r2SCAN gives Co replacing Ru in Hf2RuSi2 (space group C2/m, monoclinic) (1 in 6) a substitution energy of 0.47 eV. r2SCAN predicts that I replacing Se (site 2 of 2) in Pb6SSe2Te3 (space group P3m1, trigonal) (1 in 8) (remark: doubtful) has a substitution energy of 0.51 eV. PBEsol predicts that Pd replacing Pt in PtAg3 (space group P-6m2, hexagonal) (1 in 9) has a substitution energy of -0.01 eV. HSE06 predicts that N replacing O in BaW4O12 (space group Im-3m, cubic) (1 in 24) (remark: doubtful) has a substitution energy of 3.54 eV. PET-MAD-S 1.6 (machine-learned potential) predicts that Au replacing Cu in SrCuGe (space group P213, cubic) (1 in 8) has a substitution energy of -0.66 eV. r2SCAN+D3(BJ) predicts that In replacing Ti (site 1 of 2) in NbTi2SnS8 (space group C2, monoclinic) (1 in 8) has a substitution energy of 2.86 eV. SCAN gives Mo replacing Ta in wolframite-type ScTaO4 (1 in 4) (remark: doubtful: it includes the strain energy of another functional's geometry) a substitution energy of 3.98 eV. r2SCAN+rVV10 predicts that Pd replacing Mg in wurtzite-derived Mg2PN3 (1 in 12) has a substitution energy of 4.49 eV. r2SCAN gives In replacing Al in Ga5AlSb6 (space group Pmm2, orthorhombic) (1 in 4) a substitution energy of 0.15 eV. LDA predicts that Pt substituting for Si in CsCl-type RuSi (space group Pm-3m) (1 in 16) (remark: doubtful: it includes the strain energy of another functional's geometry) has a substitution energy of 2.54 eV. r2SCAN-L predicts that As replacing S (site 3 of 4) in W2MoVS8 (space group Imm2, orthorhombic) (1 in 16) (remark: doubtful: it includes the strain energy of another functional's geometry) has a substitution energy of 2.16 eV. HSE06 predicts that Ni replacing Pd (next to 4 Nb and 8 Pd) in ScNbPd6 (space group P4/mmm, tetragonal) (1 in 24) has a substitution energy of 0.61 eV. PET-OMAD-S (machine-learned potential) gives Cd replacing Zn in TiZnIn2 (space group P4/mmm, tetragonal) (1 in 8) a substitution energy of 0.19 eV. HSE06 predicts that Ag replacing In in ZrZnInAl (space group Pmmm, orthorhombic) (1 in 8) has a substitution energy of -0.01 eV. r2SCAN+D3(BJ) predicts that Ge replacing O (site 1 of 4) in grossite CaAl4O7 (1 in 28) has a substitution energy of 9.64 eV. r2SCAN+D3(BJ) gives Br replacing Te (site 4 of 4) in ordered Hg0.25Zn0.75Te (space group R3m, rhombohedral) (1 in 16) (remark: doubtful: it includes the strain energy of another functional's geometry) a substitution energy of 0.79 eV. r2SCAN predicts that Zr substituting for Hf in HfPtSi (space group Pnma) (1 in 8) has a substitution energy of -0.23 eV. PBEsol predicts that Sn replacing Mg in Mg2WPd9 (space group P4/mmm, tetragonal) (1 in 8) has a substitution energy of -0.39 eV. r2SCAN predicts that Nb substituting for Zr in ZrIr5P (space group P4/mmm) (1 in 4) has a substitution energy of 0.34 eV. SevenNet-0 (machine-learned potential) predicts that Bi replacing As (next to 6 Nb) in TaNbCAs (space group P-6m2, hexagonal) (1 in 8) has a substitution energy of 1.90 eV. PET-OMat-S (machine-learned potential) predicts that Pb replacing As (4-fold site) in Ca2TiRh4As3 (space group P-4m2, tetragonal) (1 in 9) has a substitution energy of 1.71 eV. r2SCAN gives Ca substituting for Y in YScCu2O2Se2 (space group P4mm) (1 in 4) a substitution energy of 1.53 eV. AM05 gives Cu replacing Ir in Ti4IrAu (space group P4/mmm, tetragonal) (1 in 4) (remark: doubtful: it includes the strain energy of another functional's geometry) a substitution energy of 1.65 eV. PBEsol gives Cd replacing Lu in thortveitite-type Lu2Si2O7 (1 in 6) a substitution energy of 8.37 eV.